Simulation summary

When an ordered monolayer of the phosphonic acid C6H6F9O3P (R-PO(OH)2 → RPO3H* + ½ H2, R = 1H,1H,2H,2H-perfluorohexyl) on adsorbate-free Co(0001) surface (surface density 3.17 molecules per nm², 1 in each cell) is calculated with rev-vdW-DF2 (remark: not checked against measurements), the reaction energy per molecule (from the uncoated surface and the gas, negative if favourable) is -2.00 eV, the reaction energy per area (from the uncoated surface and the gas, negative if favourable) is -6.3 eV/nm² and the work function of the uncoated surface is 5.23 eV.